[r²SCAN] βII-trilithium vanadate (remark: signs depend on the cell's orientation): SHG tensor component d33 = -2.17 pm/V, SHG tensor component d31 = 1.61 pm/V, SHG tensor component d32 = 1.46 pm/V